First-principles data

Crystal & Symmetry & Theory & Mean atomic volume [Å³ per atom] \\
\hline
MnFe2Co & Imm2 & PET-OMat-S (machine-learned potential) & 11.4 \\